First-principles data

With HSE06, on the structure from r2SCAN+rVV10, of the electrons alone, at long wavelengths, we obtain for KMgPO4 in Pna21 a n_HSE06 of 1.508 and a HSE06 birefringence of 0.018.
Calculations on LiSrAlSb2 in I-4m2 with r2SCAN+rVV10 yield a volumetric mass density of 4.62 g/cm³, a decomposition energy (negative if stable) of 51 meV atom⁻¹ and a cohesive energy per atom of 3.33 eV per atom.
Calculations on Lu4ReTe2 in I4/mcm (wavelength: 633, thickness: 10) with r2SCAN+rVV10, for the best-conducting or the mean polarisation (remark: above a zero of ε1 at 1.01 eV that is too damped to count) yield a lowest plasmon energy for the most conductive or the average polarisation of 15.12 eV.
Calculations on K4BeP2 in R-3m with DD-r2SCANH yield a calculated VBM–CBM gap of 2.73 eV.